First-principles data

compound & case & theory & remark & result \\
\hline
hydroxylated α-Al2O3(0001), with 15.3 bridging OH per nm² & reaction O-H* + Sn(iPr)(NMe2)3 → O-Sn(iPr)(NMe2)2* + HNMe2 (first ligand exchange), 1.37 nm² cell & rev-vdW-DF2//r2SCAN+rVV10 & r2SCAN+rVV10 missed its lab check on barriers; includes a rearrangement after desorption; the saddle may be that of another motion & overall ΔE‡ including the desorption step (greatest rise from any state to any that follows it) 0.62 eV \\
α-cristobalite SiO$_{2}$(101) with 2.4 OSiMe3 and 2.4 OH per nm² & reaction O-H* + AlMe3 → O-AlMe2* + CH4 (first ligand exchange), lateral cell size 1.63 nm² & rev-vdW-DF2//r2SCAN+rVV10 & r2SCAN+rVV10 missed its lab check on barriers; includes a rearrangement after desorption & overall ΔE‡ including the desorption step (greatest rise from any state to any that follows it) 0.46 eV \\
B out-diffusion at the Rh(110) surface & 1.6 B atoms/nm², from the most stable subsurface site within 2.15 Å of the surface to the most stable surface site & BEEF-vdW on rescaled rev-vdW-DF2 geometries & not checked against measurements; a host atom moved far off its site & overall barrier height excluding zero-point energy 0.23 eV \\
hydroxylated monoclinic-phase HfO$_{2}$(001) at 7.6 bridging OH per nm² & reaction O-Zr(C5H5)(NMe2)2* + H2O → O-Zr(C5H5)(NMe2)(OH)* + HNMe2 (co-reactant's ligand exchange; following O-H* + ZrCp(NMe2)3 → O-Zr(C5H5)(NMe2)2* + HNMe2; the grafted Zr is bonded to two O and one OH of the surface), lateral cell size 1.06 nm² & HSE06-D3(BJ)//r2SCAN+rVV10 & r2SCAN+rVV10 missed its lab check on barriers; a higher saddle may lie on the way; the barrier may be largely the molecule's release from another site; the path ends above the lowest product, and the step's own rise may be far lower & overall ΔE‡ including the desorption step (greatest rise from any state to any that follows it) 0.81 eV \\